Computed values

V2AlC (P6_3/mmc, #194), migration of the O interstitial, highest saddle point for diffusion in the (001) plane, O coordinated by 2 Al and 1 V / DFT-r2SCAN / minimum O-Al distance 1.80 Å / minimum O-V distance 1.94 Å / distance between the O atom and the closest Al site of the perfect lattice 1.58 Å / O hop length 1.91 Å